First-principles data

Crystal, Case, Method, Remark, Result
decomposition of adsorbed Al(N(CH₃)₂)Cl₂ to adsorbed AlCl₂ and N(CH₃)₂ on aluminum-terminated Al₃Ti(110), -, harmonic transition-state theory on r2SCAN+rVV10//rev-vdW-DF2, the same calculation in rev-vdW-DF2 missed its lab check on barriers, "log₁₀ of the forward rate constant k_f (s⁻¹) at 200 °C 3.1; log₁₀ of the forward rate constant k_f (s⁻¹) at 300 °C 5.0; log₁₀ of the forward rate constant k_f (s⁻¹) at 400 °C 6.3; log10 of the reverse rate coefficient in s⁻¹ per surface site at 300 °C, for unit coverages of the reacting species 7.4; log₁₀ of the surface reaction probability per collision from the gas phase at 300 °C 0.0"
Mo(NH₃)I* decomposition to Mo(NH₂)I* + H* over Mo/N-terminated β-Mo₂N(001), -, harmonic transition-state theory on rev-vdW-DF2, this method missed its lab check on barriers, log₁₀ of the forward rate constant k_f (s⁻¹) at 200 °C 5.1; log₁₀ of the forward rate constant k_f (s⁻¹) at 300 °C 6.3; log₁₀ of the forward rate constant k_f (s⁻¹) at 400 °C 7.1
the reaction Rh(CH3)(PF3)2* + H* → Rh(PF3)2* + CH4* on Rh(111), -, harmonic transition-state theory on r2SCAN+rVV10//rev-vdW-DF2, the same calculation in rev-vdW-DF2 missed its lab check on barriers; the slab's lower magnetic state isn't used, "base-10 logarithm of the per-site forward rate constant in s⁻¹ at 200 °C and unit coverages 5.4; base-10 logarithm of the per-site forward rate constant in s⁻¹ at 300 °C and unit coverages 6.8; base-10 logarithm of the per-site forward rate constant in s⁻¹ at 400 °C and unit coverages 7.8; log10 of the reverse rate coefficient in s⁻¹ per surface site at 300 °C, for unit coverages of the reacting species 6.7"
the reaction Al(N(CH3)2)2(iPr-amd)* → Al(N(CH3)2)(iPr-amd)* + N(CH3)2* on Al/Co-terminated CoAl(110), "iPr-amd: N,N'-diisopropylacetamidinate", harmonic transition-state theory on r2SCAN+rVV10//rev-vdW-DF2, the same calculation in rev-vdW-DF2 missed its lab check on barriers; the slab's lower magnetic state isn't used, "log₁₀ of the forward rate constant k_f (s⁻¹) at 200 °C 8.5; log₁₀ of the forward rate constant k_f (s⁻¹) at 300 °C 9.3; log₁₀ of the forward rate constant k_f (s⁻¹) at 400 °C 9.9; log10 of the reverse rate coefficient in s⁻¹ per surface site at 300 °C, for unit coverages of the reacting species -1.2; log₁₀ of the surface reaction probability per collision from the gas phase at 300 °C 0.0"
surface reaction SiH₂OH_ads → SiH₂_ads + OH_ads over Ru(101̄1), -, harmonic transition-state theory on r2SCAN+rVV10//rev-vdW-DF2, "the same calculation in rev-vdW-DF2 missed its lab check on barriers; the barrier may be far too high, as the path may not begin at the reactant's lowest pose; no saddle, as the path falls straight to the products", "log₁₀ of the forward rate constant k_f (s⁻¹) at 200 °C 0.9; log₁₀ of the forward rate constant k_f (s⁻¹) at 300 °C 2.8; log₁₀ of the forward rate constant k_f (s⁻¹) at 400 °C 4.1; log10 of the reverse rate coefficient in s⁻¹ per surface site at 300 °C, for unit coverages of the reacting species 7.1"
the reaction MoF6* + B* → MoF5* + BF* on Mo(111), -, harmonic transition-state theory on r2SCAN+rVV10//rev-vdW-DF2, "the same calculation in rev-vdW-DF2 missed its lab check on barriers; the path may rise further; only an estimate, as no saddle converged", "base-10 logarithm of the per-site forward rate constant in s⁻¹ at 200 °C and unit coverages 5.9; base-10 logarithm of the per-site forward rate constant in s⁻¹ at 300 °C and unit coverages 6.8; base-10 logarithm of the per-site forward rate constant in s⁻¹ at 400 °C and unit coverages 7.4; log10 of the reverse rate coefficient in s⁻¹ per surface site at 300 °C, for unit coverages of the reacting species -10.7"
reaction Ru(EtCp)* → Ru* + (EtCp)* on Al-terminated RuAl(100), -, harmonic transition-state theory on rev-vdW-DF2, "this method missed its lab check on barriers; no saddle, and the path may rise further", "log₁₀ of the forward rate constant k_f (s⁻¹) at 200 °C -4.4; log₁₀ of the forward rate constant k_f (s⁻¹) at 300 °C -1.3; log₁₀ of the forward rate constant k_f (s⁻¹) at 400 °C 0.9; log10 of the reverse rate coefficient in s⁻¹ per surface site at 300 °C, for unit coverages of the reacting species 11.3"
decomposition of adsorbed CHCHCHC to adsorbed CHCHC and adsorbed CH on Al-terminated θ-CuAl₂(001), -, harmonic transition-state theory on optB88-vdW//rev-vdW-DF2, the same calculation in rev-vdW-DF2 missed its lab check on barriers, "log₁₀ of the forward rate constant k_f (s⁻¹) at 200 °C 2.0; log₁₀ of the forward rate constant k_f (s⁻¹) at 300 °C 4.0; log₁₀ of the forward rate constant k_f (s⁻¹) at 400 °C 5.4; log10 of the reverse rate coefficient in s⁻¹ per surface site at 300 °C, for unit coverages of the reacting species -0.9"
dissociation of adsorbed CH₃CHO into adsorbed CH₃CO and H on the Al/Rh-terminated RhAl(110) surface, -, harmonic transition-state theory on optB88-vdW//rev-vdW-DF2, the same calculation in rev-vdW-DF2 missed its lab check on barriers, "log₁₀ of the forward rate constant k_f (s⁻¹) at 200 °C 9.7; log₁₀ of the forward rate constant k_f (s⁻¹) at 300 °C 10.3; log₁₀ of the forward rate constant k_f (s⁻¹) at 400 °C 10.8; log10 of the reverse rate coefficient in s⁻¹ per surface site at 300 °C, for unit coverages of the reacting species 4.8; log₁₀ of the surface reaction probability per collision from the gas phase at 300 °C 0.0"
the reaction NbI2* → NbI* + I* on Si-terminated NbSi2(10-12), -, harmonic transition-state theory on optB88-vdW//rev-vdW-DF2, the same calculation in rev-vdW-DF2 missed its lab check on barriers; the surface itself rearranges, log₁₀ of the forward rate constant k_f (s⁻¹) at 200 °C 8.8; log₁₀ of the forward rate constant k_f (s⁻¹) at 300 °C 9.5; log₁₀ of the forward rate constant k_f (s⁻¹) at 400 °C 10.0
fragmentation Ta(CH₃O)₂N(a) → Ta(CH₃O)N(a) + CH₃O(a) on (101̄1)-oriented ε-TaN with nitrogen termination, -, harmonic transition-state theory on RPBE//rev-vdW-DF2, an earlier saddle may be higher, "log₁₀ of the forward rate constant k_f (s⁻¹) at 200 °C 4.1; log₁₀ of the forward rate constant k_f (s⁻¹) at 300 °C 5.8; log₁₀ of the forward rate constant k_f (s⁻¹) at 400 °C 6.9; log10 of the reverse rate coefficient in s⁻¹ per surface site at 300 °C, for unit coverages of the reacting species 6.3"
CH₃NH₂_ads → CH₂NH₂_ads + H_ads on silicon-terminated tetragonal MoSi₂(112), -, harmonic transition-state theory on optB88-vdW//rev-vdW-DF2, "the same calculation in rev-vdW-DF2 missed its lab check on barriers; the barrier may be too low, as DFT didn't follow the whole path", "log₁₀ of the forward rate constant k_f (s⁻¹) at 200 °C -2.8; log₁₀ of the forward rate constant k_f (s⁻¹) at 300 °C 0.0; log₁₀ of the forward rate constant k_f (s⁻¹) at 400 °C 2.0; log10 of the reverse rate coefficient in s⁻¹ per surface site at 300 °C, for unit coverages of the reacting species 0.1; log₁₀ of the surface reaction probability per collision from the gas phase at 300 °C -6.4"
reaction Zn(iPr-amd)* → Zn* + iPr-amd* on Cu(111), "iPr-amd: N,N'-diisopropylacetamidinate", harmonic transition-state theory on r2SCAN+rVV10//rev-vdW-DF2, the same calculation in rev-vdW-DF2 missed its lab check on barriers; the saddle has no imaginary mode on a rigid slab, "log₁₀ of the forward rate constant k_f (s⁻¹) at 200 °C 5.4; log₁₀ of the forward rate constant k_f (s⁻¹) at 300 °C 6.3; log₁₀ of the forward rate constant k_f (s⁻¹) at 400 °C 7.0; log10 of the reverse rate coefficient in s⁻¹ per surface site at 300 °C, for unit coverages of the reacting species 11.2"
conversion of Si₃H₈* and Cl* to SiH₃SiH₂SiH₂* and HCl* on the Si-terminated (210) facet of TiSi (unit cell with b < c < a), -, harmonic transition-state theory on rev-vdW-DF2, "this method missed its lab check on barriers; an adsorbate has partly split; a lower path, on which other bonds change too, may exist", "base-10 logarithm of the per-site forward rate constant in s⁻¹ at 200 °C and unit coverages -1.9; base-10 logarithm of the per-site forward rate constant in s⁻¹ at 300 °C and unit coverages 0.7; base-10 logarithm of the per-site forward rate constant in s⁻¹ at 400 °C and unit coverages 2.6; log10 of the reverse rate coefficient in s⁻¹ per surface site at 300 °C, for unit coverages of the reacting species 8.2"
the reaction Mo((CH3)3CN)2(N(CH3)2)2* → Mo((CH3)3CN)2(CH3NCH2)(N(CH3)2)* + H* on Si-terminated Mo3Si(110), -, harmonic transition-state theory on RPBE//rev-vdW-DF2, "the reactant is unbound in this method, so this means little", log₁₀ of the forward rate constant k_f (s⁻¹) at 200 °C 5.5; log₁₀ of the forward rate constant k_f (s⁻¹) at 300 °C 6.8; log₁₀ of the forward rate constant k_f (s⁻¹) at 400 °C 7.8
surface reaction SiH₃F_ads → SiH₃_ads + F_ads on single-crystal W(110), -, harmonic transition-state theory on r2SCAN+rVV10//rev-vdW-DF2, the same calculation in rev-vdW-DF2 missed its lab check on barriers; it probably has a faster way to split, "log₁₀ of the forward rate constant k_f (s⁻¹) at 200 °C 4.8; log₁₀ of the forward rate constant k_f (s⁻¹) at 300 °C 6.2; log₁₀ of the forward rate constant k_f (s⁻¹) at 400 °C 7.2; log10 of the reverse rate coefficient in s⁻¹ per surface site at 300 °C, for unit coverages of the reacting species 9.1; log₁₀ of the surface reaction probability per collision from the gas phase at 300 °C 0.0"
bond scission in SiH₂N(CH₃)₂* to give N(CH₃)₂* and SiH₂* on ZrSi₂(021) with Si termination (axis convention c < a < b), -, harmonic transition-state theory on optB88-vdW//rev-vdW-DF2, the same calculation in rev-vdW-DF2 missed its lab check on barriers, "log₁₀ of the forward rate constant k_f (s⁻¹) at 200 °C 6.6; log₁₀ of the forward rate constant k_f (s⁻¹) at 300 °C 7.5; log₁₀ of the forward rate constant k_f (s⁻¹) at 400 °C 8.1; log10 of the reverse rate coefficient in s⁻¹ per surface site at 300 °C, for unit coverages of the reacting species 4.2"
the reaction CHCHCH* → CHCHC* + H* on Ni-terminated δ-Ni2Si(100) (axes b < a < c), -, harmonic transition-state theory on optB88-vdW//rev-vdW-DF2, the same calculation in rev-vdW-DF2 missed its lab check on barriers, "log₁₀ of the forward rate constant k_f (s⁻¹) at 200 °C 6.3; log₁₀ of the forward rate constant k_f (s⁻¹) at 300 °C 7.5; log₁₀ of the forward rate constant k_f (s⁻¹) at 400 °C 8.4; log10 of the reverse rate coefficient in s⁻¹ per surface site at 300 °C, for unit coverages of the reacting species 9.3"
SiH₃SiH₂SiH₂* → SiH₃SiH₂* + SiH₂* on Ru/Si-terminated RuSi(110) with the CsCl structure, -, harmonic transition-state theory on r2SCAN+rVV10//rev-vdW-DF2, "the same calculation in rev-vdW-DF2 missed its lab check on barriers; an adsorbate has partly split; the barrier may be too low, as DFT didn't follow the whole path", log₁₀ of the forward rate constant k_f (s⁻¹) at 200 °C 3.8; log₁₀ of the forward rate constant k_f (s⁻¹) at 300 °C 5.4; log₁₀ of the forward rate constant k_f (s⁻¹) at 400 °C 6.6
dissociation step c-CH(SiCl)CHCHCHCH(ad) → c-C5H5(ad) + SiCl(ad) on the Si-terminated (011) facet of PtSi (axis convention b < a < c), -, harmonic transition-state theory on RPBE//rev-vdW-DF2, -, "log₁₀ of the forward rate constant k_f (s⁻¹) at 200 °C 7.2; log₁₀ of the forward rate constant k_f (s⁻¹) at 300 °C 8.4; log₁₀ of the forward rate constant k_f (s⁻¹) at 400 °C 9.3; log10 of the reverse rate coefficient in s⁻¹ per surface site at 300 °C, for unit coverages of the reacting species 10.0"
decomposition of surface-bound CH₃C(CH₂)NCCH₂ to surface-bound CH₃C(CH₂)N and CH₂C on silicon-terminated NiSi₂(111), -, harmonic transition-state theory on rev-vdW-DF2, this method missed its lab check on barriers, "log₁₀ of the forward rate constant k_f (s⁻¹) at 200 °C 1.3; log₁₀ of the forward rate constant k_f (s⁻¹) at 300 °C 3.3; log₁₀ of the forward rate constant k_f (s⁻¹) at 400 °C 4.7; log10 of the reverse rate coefficient in s⁻¹ per surface site at 300 °C, for unit coverages of the reacting species 5.3; log₁₀ of the surface reaction probability per collision from the gas phase at 300 °C 0.0"
the reaction CH2* → CH* + H* on Al/Ir-terminated IrAl(110), -, harmonic transition-state theory on r2SCAN+rVV10//rev-vdW-DF2, the same calculation in rev-vdW-DF2 missed its lab check on barriers, "log₁₀ of the forward rate constant k_f (s⁻¹) at 200 °C 7.5; log₁₀ of the forward rate constant k_f (s⁻¹) at 300 °C 8.5; log₁₀ of the forward rate constant k_f (s⁻¹) at 400 °C 9.2; log10 of the reverse rate coefficient in s⁻¹ per surface site at 300 °C, for unit coverages of the reacting species 4.7"
"TiCl₄(a) → TiCl₃(a) + Cl(a) on the Si-terminated (111) face of TiSi₂, Strukturbericht C54", -, harmonic transition-state theory on rev-vdW-DF2, this method missed its lab check on barriers, "log₁₀ of the forward rate constant k_f (s⁻¹) at 200 °C 10.0; log₁₀ of the forward rate constant k_f (s⁻¹) at 300 °C 10.5; log₁₀ of the forward rate constant k_f (s⁻¹) at 400 °C 10.8; log10 of the reverse rate coefficient in s⁻¹ per surface site at 300 °C, for unit coverages of the reacting species 9.2; log₁₀ of the surface reaction probability per collision from the gas phase at 300 °C -0.1"
reaction Ir(C2H4)2(Cp)* → Ir(cyclo[CCHCHCHCH])(C2H4)2* + H* on Ir(211), -, harmonic transition-state theory on r2SCAN+rVV10//rev-vdW-DF2, the same calculation in rev-vdW-DF2 missed its lab check on barriers; it probably has a faster way to split; no saddle was found on the path, "log₁₀ of the forward rate constant k_f (s⁻¹) at 200 °C 8.7; log₁₀ of the forward rate constant k_f (s⁻¹) at 300 °C 9.6; log₁₀ of the forward rate constant k_f (s⁻¹) at 400 °C 10.3; log10 of the reverse rate coefficient in s⁻¹ per surface site at 300 °C, for unit coverages of the reacting species -12.4; log₁₀ of the surface reaction probability per collision from the gas phase at 300 °C 0.0"
C2* decomposition to 2 C* over CoSi₂(110) with mixed Co–Si termination, -, harmonic transition-state theory on rev-vdW-DF2, this method missed its lab check on barriers; the surface itself rearranges, "log₁₀ of the forward rate constant k_f (s⁻¹) at 200 °C -3.5; log₁₀ of the forward rate constant k_f (s⁻¹) at 300 °C -0.6; log₁₀ of the forward rate constant k_f (s⁻¹) at 400 °C 1.4; log10 of the reverse rate coefficient in s⁻¹ per surface site at 300 °C, for unit coverages of the reacting species 5.2"
step H₂O* + I* → HI* + OH* on TaSi₂(101̄2) with Si termination, -, harmonic transition-state theory on RPBE//rev-vdW-DF2, the surface itself rearranges, base-10 logarithm of the per-site forward rate constant in s⁻¹ at 200 °C and unit coverages 4.6; base-10 logarithm of the per-site forward rate constant in s⁻¹ at 300 °C and unit coverages 5.9; base-10 logarithm of the per-site forward rate constant in s⁻¹ at 400 °C and unit coverages 6.8
NO* → N* + O* on the Si-terminated IrSi(011) surface (b < a < c setting), -, harmonic transition-state theory on RPBE//rev-vdW-DF2, -, "log₁₀ of the forward rate constant k_f (s⁻¹) at 200 °C 8.8; log₁₀ of the forward rate constant k_f (s⁻¹) at 300 °C 9.6; log₁₀ of the forward rate constant k_f (s⁻¹) at 400 °C 10.1; log10 of the reverse rate coefficient in s⁻¹ per surface site at 300 °C, for unit coverages of the reacting species 2.8"
the reaction Ti(NH)I3* + H* → Ti(NH)I2* + HI* on N/Ti-terminated TiN(100), -, harmonic transition-state theory on rev-vdW-DF2, "this method missed its lab check on barriers; only an estimate, as no saddle converged", "base-10 logarithm of the per-site forward rate constant in s⁻¹ at 200 °C and unit coverages -3.2; base-10 logarithm of the per-site forward rate constant in s⁻¹ at 300 °C and unit coverages -0.3; base-10 logarithm of the per-site forward rate constant in s⁻¹ at 400 °C and unit coverages 1.7; log10 of the reverse rate coefficient in s⁻¹ per surface site at 300 °C, for unit coverages of the reacting species 12.3"
reaction Ni(CH2CHCH2)(Cp)* + H* → Ni(Cp)* + CH3CHCH2* on Ni/Si-terminated NiSi(111), -, harmonic transition-state theory on RPBE//rev-vdW-DF2, "the barrier may be far too high, as the path may not begin at the reactant's lowest pose; only an estimate, as no saddle converged", "base-10 logarithm of the per-site forward rate constant in s⁻¹ at 200 °C and unit coverages -1.2; base-10 logarithm of the per-site forward rate constant in s⁻¹ at 300 °C and unit coverages 1.4; base-10 logarithm of the per-site forward rate constant in s⁻¹ at 400 °C and unit coverages 3.1; log10 of the reverse rate coefficient in s⁻¹ per surface site at 300 °C, for unit coverages of the reacting species -15.6"
surface reaction CHOH_ads → CH_ads + OH_ads over Pt(111), -, harmonic transition-state theory on rev-vdW-DF2, this method missed its lab check on barriers, "log₁₀ of the forward rate constant k_f (s⁻¹) at 200 °C 1.9; log₁₀ of the forward rate constant k_f (s⁻¹) at 300 °C 3.9; log₁₀ of the forward rate constant k_f (s⁻¹) at 400 °C 5.3; log10 of the reverse rate coefficient in s⁻¹ per surface site at 300 °C, for unit coverages of the reacting species 5.7"
cleavage of one Al–Cl bond in adsorbed Al(CH₃CH(CH₂)CH₃)Cl₂ to give adsorbed Al(CH₃CH(CH₂)CH₃)Cl and Cl on Al-terminated Al₃Ta(110), -, harmonic transition-state theory on r2SCAN+rVV10//rev-vdW-DF2, the same calculation in rev-vdW-DF2 missed its lab check on barriers, "log₁₀ of the forward rate constant k_f (s⁻¹) at 200 °C 6.8; log₁₀ of the forward rate constant k_f (s⁻¹) at 300 °C 7.9; log₁₀ of the forward rate constant k_f (s⁻¹) at 400 °C 8.7; log10 of the reverse rate coefficient in s⁻¹ per surface site at 300 °C, for unit coverages of the reacting species 11.8; log₁₀ of the surface reaction probability per collision from the gas phase at 300 °C 0.0"
Al(CH₃)Br* dissociation into AlBr* and CH₃* on the Al/Sc-terminated Al₃Sc(111) surface, -, harmonic transition-state theory on r2SCAN+rVV10//rev-vdW-DF2, the same calculation in rev-vdW-DF2 missed its lab check on barriers, "log₁₀ of the forward rate constant k_f (s⁻¹) at 200 °C -0.2; log₁₀ of the forward rate constant k_f (s⁻¹) at 300 °C 1.9; log₁₀ of the forward rate constant k_f (s⁻¹) at 400 °C 3.4; log10 of the reverse rate coefficient in s⁻¹ per surface site at 300 °C, for unit coverages of the reacting species 5.1"